amorphous 1:1:4 indium-gallium-zinc oxide, Ga atom (bonded to 4 O; 3.43 Å from the defect) at an O vacancy holding two H (charge +2; as one H on metal and a hydroxyl; the missing O was bonded to 2 Ga and 1 Zn; nearest metals Ga at 1.8 Å, Zn at 1.9 Å, Ga at 2.0 Å, Ga at 3.2 Å and Ga at 3.4 Å)
functional: r2SCAN
remark: such values missed their lab check; a learned potential made the glass
quadrupole coupling C_Q of ⁷¹Ga: 34.1 MHz
field-gradient asymmetry η: 0.16

amorphous InGaZnO4, Ga atom (bonded to 4 O; 3.31 Å from the defect) at an O vacancy (charge +2; the missing O was bonded to 1 In, 1 Ga and 1 Zn; nearest metals Ga at 2.3 Å, In at 2.5 Å, Zn at 2.7 Å, Ga at 2.7 Å and Ga at 3.2 Å)
functional: LAK on r²SCAN geometries
remark: such values missed their lab check; a learned potential made the glass
quadrupole coupling C_Q of ⁷¹Ga: 25.3 MHz